{"compound": "Sc₂InBN₄", "space_group": "P3m1", "method": "PET-OMAD-S (machine-learned potential)", "lowest optical phonon at the zone centre (negative if imaginary) [cm⁻¹]": -311.6}
{"compound": "gallium selenide", "system": "atomically thin sheet, under an in-plane biaxial strain of +1.2%", "method": "AM05", "lowest optical phonon at the zone centre (negative if imaginary) [cm⁻¹]": 52.45}